monoclinic HfO₂, complex of substitutional lanthanum on the hafnium site and an oxygen monovacancy, charge +2, spin 1/2, on the O site with 3 Hf at a mean 2.08 Å, about C1 symmetry, nucleus: O with 3 Hf at 2.13 to 2.59 Å and 1 O at 2.39 Å, with the most spin; hybrid DFT (HSE06); isotropic ¹⁷O hyperfine coupling a -50.2 MHz; axial ¹⁷O hyperfine coupling b (A∥ = a + 2b) -110 MHz; quadrupole coupling eQVzz/h of ¹⁷O -11.3 MHz; field-gradient asymmetry η 0.12; net spin on the atom (in its Voronoi cell) 0.717 electrons; net s spin on the atom (in its PAW sphere) 0.011 electrons
AlH₃Br_ads → AlH₂Br_ads + H_ads on aluminum-terminated Al₃Ta(110); optB88-vdW//rev-vdW-DF2 (remark: the same calculation in rev-vdW-DF2 missed its lab check); activation barrier from the adsorbed reactant 0.22 eV
orthorhombic Al₃Ni [Pnma, No. 62], nickel monovacancy; DFT (r2SCAN) (remark: not checked against measurements); migration volume (along b) 6.0 Å³; Vineyard attempt frequency (along b) 31 THz; magnitude of the saddle's imaginary frequency (along b) 2.9 THz
gaseous SiHMe(OEt)2, name: diethoxy(methyl)silane (DEMS); ωB97M-V//ωB97X-D3(BJ) (remark: not checked against measurements); vertical ionization energy 10.16 eV; adiabatic ionization energy 9.41 eV
zinc blende GeSi [F4̄3m, No. 216], interstitial fluorine atom, ordered model, q = -1, without phonon-carrier scattering; PBEsol (partly with r2SCAN force constants) + T-matrix and Boltzmann transport (remark: the same calculation in r2SCAN missed its lab check on dopants that give free carriers; the real, disordered material conducts heat much less well); threshold defect concentration (lowering the lattice thermal conductivity at 300 K by 10%) 1.8e+19 cm⁻³; threshold defect concentration (lowering the lattice thermal conductivity at 300 K by 50%) 2.8e+20 cm⁻³
adsorbate-free Si(001)-2×1 with SB steps in the rebonded configuration, reaction H2O(g) → OH* + H* (dissociative adsorption) at the two atoms of the upper terrace's last dimer (bare Si and bare Si), surface cell area 4.73 nm²; rev-vdW-DF2//r2SCAN+rVV10 (remark: r2SCAN+rVV10 missed its lab check on barriers; the steps were kept buckled, though a level form with spins is lower in some methods); activation barrier (from the adsorbed state) 0.45 eV; transition-state energy (relative to the separated reactants) -0.36 eV; reverse barrier 1.99 eV
tetragonal Ti₂N [P4₂/mnm, No. 136], substitutional silicon on the titanium site; RPBE on r2SCAN geometries (remark: not checked against measurements); solution energy (against bulk Si and bulk Ti) 3.05 eV
amorphous multicomponent oxide with In, Ga and Zn cations in a mole ratio of 2:3:1, Ga atom (bonded to 4 O at 1.83 to 1.86 Å), pristine, quenched model 2; r2SCAN with semicore states (remark: such values missed their lab check; a learned potential made the glass; the sign means little, as η is near 1); quadrupole coupling C_Q of ⁷¹Ga 11.3 MHz
β-Si3N4(0001) with 6.0 OH and 6.0 NH per nm², etch step (*N)2(*NH)SiF + HF(g) + NH3(g) → (*N)(*NH)SiF2 + *NH + NH3(g) (HF breaking the Si-N back bond (to *N), with NH3 as the proton's relay), 1.50 nm² cell; rev-vdW-DF2//r2SCAN+rVV10 (remark: r2SCAN+rVV10 missed its lab check on barriers; a better way to the gas may need less; the surface is metastable, as it has a lower form); overall barrier (largest rise from any state to a later one, desorption included) 1.42 eV
the gas-phase reaction SiH3CH2CHCH2 → CH2CCH2 + SiH4; CCSD(T)//PBE0-D3(BJ) (remark: not checked against measurements); reaction enthalpy at 298 K 155.5 kJ/mol
polar orthorhombic (Pca21) Hf0.5Zr0.5O2 with Ba on 3.12% of the cation sites and compensating vacancies on 1.56% of the O sites, (111) film at -3% biaxial strain, one quasi-random Zr16Hf15BaO63 cell; r2SCAN+rVV10; effective coordination number of O 3.3; mean bond length of O 2.115 Å
H solute at the Σ5(310)[001] STGB in fcc Cu, one impurity atom per 0.81 nm²; DFT (r2SCAN) (remark: not checked against measurements); free-surface segregation energy from an interstitial site in bulk Cu (negative if bound) (solute at its most stable site on either fracture surface) -0.73 eV
RuAl(110) with 4.0 chlorine atoms per square nanometre on the terrace, etch step *AlCl + *Cl → AlCl2(g) (the Al is an adatom, and takes Cl from the terrace), surface unit cell of 1.00 nm²; r2SCAN+rVV10 (remark: not checked against measurements; r2SCAN+rVV10's magnetism here may be an artefact; the open-shell product is less sure); reaction energy (to the separated products) 3.98 eV; desorption energy of the gaseous product 3.72 eV; desorption energy of the gaseous product (from its lowest adsorbed form found) 3.82 eV
SnO₂ (tetragonal, P42/mnm) with 1.56% F occupancy of the O site (8.6×10²⁰ cm⁻³), without spin-orbit coupling, periodic arrangement of neutral dopant atoms, undoped bulk r2SCAN cell dimensions; DFT (r2SCAN) (remark: the same calculation in HSE06 missed its lab check); Fermi level above the valence band edge 2.841 eV; rise of the absorption edge 1.218 eV; optical effective mass of the electrons 0.379 m_e; unscreened plasma energy 1.77 eV
the gas-phase ion-pair formation e⁻ + SbCl2(NHMe) → SbCl2⁻ + NHMe⁺ (rearranged) + e⁻; r2SCAN-D4//ωB97X-D3(BJ) (remark: not checked against measurements; a ground state's spin is unsure); thermochemical threshold energy at 0 K 6.90 eV
elementary step Al(CH₃CH(CH₂)CH₃)2F* → Al(CH₃CH(CH₂)CH₃)2* + F* over the Al-terminated (110) surface of γ-TiAl; optB88-vdW//rev-vdW-DF2 (remark: the same calculation in rev-vdW-DF2 missed its lab check); activation barrier from the adsorbed reactant 0.60 eV; energy of the transition state relative to the gas-phase reactant -1.17 eV
isolated neutral Ni–Au atom pair, projectile: Ni, target: Au at rest, energy: lab frame, scattering: classical, potential: repulsive part, state: lowest found; scalar-relativistic r2SCAN (remark: not checked against measurements); nuclear stopping cross section (at 130 eV) 203 eV Å²; nuclear stopping cross section (at 389 eV) 392 eV Å²; nuclear stopping cross section (at 1298 eV) 747 eV Å²; nuclear stopping cross section (at 3894 eV) 1260 eV Å²
reaction Si2Cl6* → 2 SiCl3* on Ni/Si-terminated NiSi(111) precovered with 2.6 Si per nm², 1.16 nm² surface supercell; RPBE//rev-vdW-DF2 (remark: only an estimate, as no saddle converged; the reactant is unbound in this method, so this means little); activation barrier from the adsorbed reactant 1.57 eV
Al(N(CH₃)₂)(Me-amd)* → Al(Me-amd)* + N(CH₃)₂* on the Al/Ir-terminated IrAl(110) surface, Me-amd: N,N'-dimethylacetamidinate; RPBE//rev-vdW-DF2; activation barrier from the adsorbed reactant 0.79 eV
Si at the (221)[11̄0] Σ9 STGB of fcc Ir, interstitial solute, 4.51×10¹⁴ atoms/cm²; DFT (r2SCAN); shortest Si-Ir distance 2.30 Å; shortest Si-Si distance 2.72 Å; Bader charge of the Si solute 1.78 e; expansion normal to the boundary, relative to the clean one 0.42 Å
gas-phase dissociative ionization e⁻ + TaCl4(acac) → TaCl3(acac) + Cl⁺ + 2 e⁻, acac: acetylacetonato; r2SCAN-D4//ωB97X-D3(BJ) (remark: not checked against measurements); thermochemical threshold energy at 0 K 16.69 eV
isolated neutral As–Tl atom pair, minimum-energy electronic state among those found; scalar-relativistic r2SCAN; energy of the next electron configuration found above the lowest (2.2 Å apart) 0.56 eV; energy of the next electron configuration found above the lowest (2.4 Å apart) 0.23 eV
NH⁺ + N₂ + 2e⁻ fragmentation channel of gas-phase HN₃ under electron impact, parent molecule: hydrazoic acid; CCSD(T)//ωB97X-D3(BJ) (remark: a ground state's spin is unsure; spin-contaminated); thermochemical threshold energy at 0 K 14.03 eV
the gas-phase dissociative ionization e⁻ + PH(OH) → PH + OH⁺ + 2 e⁻; CCSD(T)//ωB97X-D3(BJ) (remark: not checked against measurements); thermochemical threshold energy at 0 K 16.66 eV
dissociation of adsorbed Ta(HCl)NCl to adsorbed TaNCl and HCl on N-terminated ε-TaN(101̄1); harmonic transition-state theory on RPBE//rev-vdW-DF2 (remark: a reactant or product has no intact minimum); log10 of the forward rate constant in s⁻¹ (200 °C) 11.6; log10 of the forward rate constant in s⁻¹ (300 °C) 11.9; log10 of the forward rate constant in s⁻¹ (400 °C) 12.1
vapor-phase conversion of Zn(CH₃)₂ and SiH₂Cl₂ into Zn(CH₃)Cl and SiH₂ClCH₃ by exchange of ligands; ωB97M-V//ωB97X-D3(BJ) (remark: not checked against measurements); activation enthalpy at 298 K (from separated reactants, singlet path) 95.3 kJ/mol
solid C9H27Ge3P (SMILES [CH3][Ge]([CH3])([CH3])[P]([Ge]([CH3])([CH3])[CH3])[Ge]([CH3])([CH3])[CH3]), molecular crystal, space group P21/c, 4 formula units per primitive cell, hypothetical packing copied from the Si analogue; rev-vdW-DF2; density 1.548 g/cm³; lattice constant along the unique axis 14.991 Å
polar orthorhombic Hf₀.₅Zr₀.₅O₂(001) thin film (space group Pca2_1) with iridium (001) top and bottom electrodes shorted together, ferroelectric: ordered alloy, 8 cation layers, single domain, electrodes: FCC Ir strained to the ferroelectric, interfaces: abrupt, polarization reference: cubic fluorite; PBEsol on r2SCAN+rVV10 geometries (remark: the same calculation in HSE06 missed its lab check; the electrode is strained by up to 7.4%; an electrode reconstructed); electron barrier (interface that the polarization points away from) 1.98 eV; electron barrier (interface that the polarization points toward) 2.41 eV; hole barrier (interface that the polarization points away from) 2.06 eV; hole barrier (interface that the polarization points toward) 1.63 eV
reaction Ti(N(CH3)2)(Cp)* → Ti(Cp)* + N(CH3)2* on Al-terminated Al3Ti(110); r2SCAN+rVV10//rev-vdW-DF2 (remark: the same calculation in rev-vdW-DF2 missed its lab check; the program warned about an electronic state); activation barrier from the adsorbed reactant 0.81 eV
wurtzite AlN co-doped with Mg (8.33% of cation sites) and Ti (8.33% of cation sites), 0 GPa, Al₄₀Mg₄Ti₄N₄₈ quasirandom supercell, single configuration, one polar domain; DFT-LDA (remark: the same calculation in r2SCAN+rVV10 missed its lab check); piezoelectric constant d33 9.9 pm/V; piezoelectric constant d31 -3.7 pm/V; piezoelectric constant d15 -2.9 pm/V; piezoelectric constant d33,f of a clamped film (along c) 6.82 pm/V
gaseous Ta(NMe2)3, name: tris(dimethylamido)tantalum; PBE0-D3(BJ)//ωB97X-D3(BJ) (remark: not checked against measurements; the ion is at best metastable); adiabatic electron affinity -0.05 eV; anion vertical detachment energy 0.16 eV
hexagonal Ru [P6₃/mmc, No. 194], isolated 0.64 nm thick (0001) slab, 3 atomic planes, ordered array of 7.9 O adatoms per nm² on the upper surface; PBEsol on rescaled r2SCAN geometries (remark: not checked against measurements); adsorption energy per O atom (against ½ O2, negative if bound, without zero-point energy) -2.77 eV